a mean-field microkinetic model on r²SCAN+rVV10//rev-vdW-DF2 (worse than guessing on published processes) run on thermal ALD of molybdenum on Mo(110) (precursor MoHCp(CO)3, first co-reactant O3, second co-reactant H2), doses: 10 Pa for 2 s then 100 Pa for 10 s then 100 Pa for 10 s, with 5 s purges (remark: this model missed its lab check; the model has no sink for the precursor's carbon, so any that stays limits growth; saturation is unsure, as dense layers rebuild the surface) finished: lowest temperature of the ALD window (scanned from 50 to 400 °C) = 400 °C